Relaxed structures from a DFT study of a regular Si-O bond near the interface of SiO2 on Si0.5Ge0.5(001) strained to Si

They can include metastable forms and reference structures, such as a clean host or a free molecule. Learned potentials proposed many of the starting structures, and made any amorphous part.

A reaction's end (Ge44H8O69Si89), relaxed in HSE06:
210
Lattice="10.8886 0 0 0 10.8886 0 0.5626 0.159 30.5215" pbc="T T T"
O 2.874 8.154 0.15
O 8.376 2.671 0.28
Si 4.393 4.161 0.626
Si 1.7 7.084 0.599
Si 3.94 9.316 0.641
Si 1.317 1.224 0.699
Si 7.281 1.541 0.769
Si 7.517 7.344 0.789
Si 9.148 9.1 0.764
Si 9.437 3.786 0.871
Si 2.815 5.406 1.88
Ge 5.715 2.801 2.042
Si 8.316 5.496 2.031
Ge 0.15 8.231 1.976
Ge 5.635 8.233 1.953
Si 2.805 10.867 2.008
Si 8.288 10.823 2.12
Ge 0.13 2.639 2.171
Ge 4.225 6.769 3.313
Ge 4.222 1.385 3.356
Si 1.556 4.087 3.4
Ge 9.731 6.791 3.444
Si 1.504 9.547 3.443
Si 7.022 4.153 3.481
Si 6.898 9.555 3.491
Ge 9.642 1.267 3.553
Si 2.905 8.182 4.744
Si 2.91 2.77 4.791
Si 8.345 2.768 4.849
Ge 5.574 5.44 4.837
Si 8.329 8.2 4.799
Ge 0.201 5.402 4.86
Ge 0.166 10.815 4.931
Ge 5.552 10.908 4.869
Ge 1.575 1.387 6.226
Ge 6.995 1.398 6.245
Si 4.22 4.087 6.238
Ge 1.609 6.824 6.217
Ge 7.003 6.826 6.224
Si 4.183 9.515 6.217
Si 9.69 4.069 6.254
Si 9.639 9.49 6.274
Si 2.911 5.431 7.642
Si 8.337 5.413 7.616
Ge 0.195 8.186 7.636
Ge 5.612 8.223 7.63
Si 2.875 10.859 7.622
Si 8.328 10.875 7.641
Ge 0.192 2.753 7.664
Ge 5.625 2.786 7.651
Ge 4.224 1.363 9.001
Si 1.592 4.093 9.045
Ge 9.704 6.77 9.012
Si 6.996 9.553 9.043
Ge 9.674 1.357 9.067
Si 7.028 4.102 9.059
Ge 4.25 6.815 9.062
Si 1.552 9.546 9.051
Si 2.941 2.762 10.425
Ge 0.193 5.393 10.445
Si 2.895 8.217 10.444
Si 8.373 8.187 10.367
Ge 5.605 10.904 10.428
Si 8.349 2.764 10.472
Ge 5.663 5.435 10.475
Ge 0.193 10.876 10.487
Ge 1.577 6.794 11.844
Ge 7.116 6.82 11.843
Si 9.65 9.501 11.806
Si 4.225 9.58 11.825
Ge 1.621 1.41 11.862
Ge 6.959 1.407 11.873
Si 4.273 4.075 11.851
Si 9.722 4.07 11.875
Ge 5.694 8.269 13.126
Si 2.949 5.407 13.226
Ge 10.999 8.141 13.212
Si 8.28 10.817 13.169
Ge 11.122 2.77 13.298
Si 8.438 5.421 13.289
Si 2.939 10.916 13.282
Ge 5.616 2.807 13.367
Ge 9.666 1.25 14.515
Ge 4.398 6.825 14.491
Si 1.533 9.49 14.505
Si 1.629 4.149 14.702
Si 7.121 4.128 14.722
Si 6.977 9.541 14.653
Ge 4.237 1.391 14.811
Ge 9.715 6.792 14.793
Si 3.016 8.238 15.762
Si 10.988 10.698 15.862
Si 8.48 2.683 16.005
Ge 5.871 5.678 16.041
Si 8.26 8.197 16.085
Si 3.031 2.956 16.191
Ge 0.382 5.543 16.216
Ge 5.724 10.907 16.16
O 1.047 0.906 16.612
Si 10.16 3.718 17.273
Si 4.313 4.52 17.256
Si 2.191 6.779 17.335
Si 4.057 9.637 17.294
Si 9.499 9.663 17.346
Si 7.433 1.136 17.44
Si 0.818 2.044 17.738
O 2.334 2.638 17.697
O 3.234 5.621 17.831
Ge 6.867 7.15 17.755
H 3.088 10.607 17.863
O 8.516 10.873 17.912
O 5.062 3.824 18.515
H 9.67 4.096 18.614
O 2.179 7.861 18.591
O 10.104 8.782 18.595
O 6.883 1.91 18.772
Si 5.306 8.56 18.899
O 11.196 1.268 19.063
H 0.553 6.528 19.081
Si 6.312 3.298 19.372
O 7.495 4.402 19.439
H 2.366 7.494 19.461
Si 10.491 7.518 19.549
Si 7.756 5.985 19.704
O 9.277 6.478 19.711
O 5.928 9.829 19.756
O 4.731 7.548 20.084
Si 10.863 1.265 20.636
O 5.758 3.074 20.857
O 9.271 1.194 20.989
O 11.008 8.152 20.952
O 4.566 0.781 21.239
O 0.583 2.63 21.212
Si 5.584 10.422 21.226
O 0.638 10.801 21.245
O 7.37 6.274 21.255
O 3.175 2.972 21.518
Si 4.626 2.324 21.718
Si 4.492 7.71 21.688
O 1.521 4.984 21.907
O 2.95 7.274 21.943
Si 10.872 9.466 21.883
O 6.969 10.927 21.863
Si 8.533 0.272 22.11
Si 1.709 3.366 22.087
O 4.845 9.244 22.067
O 9.286 9.729 22.111
O 5.368 6.77 22.657
Si 2.254 6.098 22.819
Si 6.835 6.108 22.76
O 6.809 4.55 23.196
O 5.119 2.472 23.254
O 0.715 9.213 23.292
O 8.694 0.97 23.551
O 1.458 2.858 23.593
O 3.385 5.272 23.625
O 1.274 6.739 23.917
O 7.656 6.922 23.893
Si 6.075 3.444 24.125
H 1.872 3.296 24.341
Si 0.597 8.101 24.452
O 9.951 7.779 24.739
O 7.113 2.527 24.947
Si 8.046 1.207 25.003
O 5.182 4.261 25.195
Si 3.824 5.118 25.16
Si 8.541 7.21 25.214
O 7.176 10.785 25.431
O 2.615 4.258 25.815
O 4.027 6.562 25.833
O 1.294 8.634 25.788
O 9.273 1.479 26.018
O 8.74 5.817 26.028
O 7.904 8.342 26.188
O 5.4 8.837 26.223
H 2.795 10.594 26.339
Si 6.85 9.549 26.432
O 0.739 2.661 26.712
Si 4.512 7.662 26.918
Si 2.106 9.44 26.927
Si 2.008 3.561 27.139
Si 10.12 2.234 27.16
O 9.349 3.623 27.513
Si 8.983 5.207 27.507
O 3.207 8.394 27.536
O 3.159 2.648 27.8
O 5.34 4.168 27.928
O 6.893 10.181 27.928
O 5.384 6.848 28.023
O 1.076 9.972 28.057
O 1.626 4.745 28.151
O 10.21 6.04 28.192
O 5.392 1.474 28.28
O 7.617 5.414 28.338
O 10.291 1.162 28.369
Si 4.59 2.854 28.518
Si 6.033 5.478 28.603
Si 6.164 0.246 29.012
Si 0.586 5.544 29.083
Si 10.995 10.765 29.077
O 9.912 9.729 29.703
O 1.421 6.728 29.798
O 5.107 10.232 29.842
H 7.794 7.259 29.882
O 7.261 0.921 29.98
O 4.407 3.179 30.096
H 2.491 2.244 30.213
O 10.885 4.511 30.156
O 5.765 5.407 30.205
O 0.923 0.354 30.381
